Crystal & Symmetry & Case & Functional & Remark & Result \\
\hline
rhombohedral ZnInGaO4 & R3m, rhombohedral & Li interstitial (Li(i)), ordered model, q = +1, n_def = 1×10²⁰ cm⁻³, without phonon-carrier scattering & r2SCAN + T-matrix and Boltzmann transport & this method missed its lab check on dopants that give free carriers; the defect's scattering is probably a little low; the real, disordered material conducts heat much less well & average phonon-defect scattering rate at 0.5 THz due to force-constant changes only 0.016 ns⁻¹; average phonon-defect scattering rate at 1 THz due to force-constant changes only 0.27 ns⁻¹; average phonon-defect scattering rate at 1.5 THz due to force-constant changes only 1.7 ns⁻¹ \\
hexagonal GaN & - & Ta interstitial (Ta(i)), defects of charge +3 at 1 × 10²⁰ cm⁻³, no scattering by free electrons or holes & HSE06 (partly with r2SCAN force constants) + T-matrix and Boltzmann transport & the same calculation in r2SCAN missed its lab check on dopants that give free carriers; the defect's scattering is probably a little low; rough, as a distortion around the defect is nearly unstable & average phonon-defect scattering rate at 1 THz due to force-constant changes only 4.3 ns⁻¹; average phonon-defect scattering rate at 1.5 THz due to force-constant changes only 91 ns⁻¹; average phonon-defect scattering rate at 2 THz due to force-constant changes only 170 ns⁻¹; average phonon-defect scattering rate at 3 THz due to force-constant changes only 88 ns⁻¹; average phonon-defect scattering rate at 4 THz due to force-constant changes only 150 ns⁻¹; average phonon-defect scattering rate at 6 THz due to force-constant changes only 160 ns⁻¹ \\
rutile SnO2 & P42/mnm & Fe on Sn's site, charge -1, 5 unpaired electrons, no free-carrier scattering, 1e20 defects/cm³ & PBEsol (partly with r2SCAN force constants) + T-matrix and Boltzmann transport & the same calculation in r2SCAN missed its lab check on dopants that give free carriers; the defect's scattering is probably a little low; leaves out scattering by the defect's spin or reorientation & average phonon-defect scattering rate at 1.5 THz due to force-constant changes only 0.23 ns⁻¹; average phonon-defect scattering rate at 2 THz due to force-constant changes only 0.99 ns⁻¹; average phonon-defect scattering rate at 3 THz due to force-constant changes only 40 ns⁻¹; average phonon-defect scattering rate at 4 THz due to force-constant changes only 37 ns⁻¹; average phonon-defect scattering rate at 6 THz due to force-constant changes only 27 ns⁻¹; average phonon-defect scattering rate at 8 THz due to force-constant changes only 45 ns⁻¹ \\
alpha-Al2O3 & - & H incorporated on the O sublattice (H(O)), defect charge -2, 1 unpaired spin, H shifted off its lattice site, akin to an interstitial-vacancy complex, no phonon scattering by electrons or holes, 1E20 defects/cc & r2SCAN + T-matrix and Boltzmann transport & this method missed its lab check on dopants that give free carriers; the defect's scattering is probably a little low; leaves out scattering by the defect's spin or reorientation & average phonon-defect scattering rate at 2 THz due to force-constant changes only 5.5 ns⁻¹; average phonon-defect scattering rate at 3 THz due to force-constant changes only 80 ns⁻¹; average phonon-defect scattering rate at 4 THz due to force-constant changes only 240 ns⁻¹; average phonon-defect scattering rate at 6 THz due to force-constant changes only 230 ns⁻¹; average phonon-defect scattering rate at 8 THz due to force-constant changes only 180 ns⁻¹; average phonon-defect scattering rate at 12 THz due to force-constant changes only 210 ns⁻¹ \\
4H-SiC & P63mc & Ta on C's site, 4H polytype, quasi-cubic (k) C site, charge +3, Ta relaxed off the site, like an interstitial beside a vacancy, no free-carrier scattering, 1e20 defects/cm³ & r2SCAN + T-matrix and Boltzmann transport & this method missed its lab check on dopants that give free carriers; the defect's scattering is probably a little low & average phonon-defect scattering rate at 2 THz due to force-constant changes only 0.53 ns⁻¹; average phonon-defect scattering rate at 3 THz due to force-constant changes only 3.2 ns⁻¹; average phonon-defect scattering rate at 4 THz due to force-constant changes only 15 ns⁻¹; average phonon-defect scattering rate at 6 THz due to force-constant changes only 300 ns⁻¹; average phonon-defect scattering rate at 8 THz due to force-constant changes only 200 ns⁻¹; average phonon-defect scattering rate at 12 THz due to force-constant changes only 230 ns⁻¹ \\